Q: What does hybrid DFT (HSE06) give for Ta2Re4W (space group C2/m)?
A: The mean atomic volume is 15.6 A^3/atom.